DFT results

amorphous Al₂O₃ with a crystalline NbC metal gate, interfacial oxygen 4.5 nm⁻² by r²SCAN (remark: a learned potential made the glass) → work function of the parted electrode 4.911 eV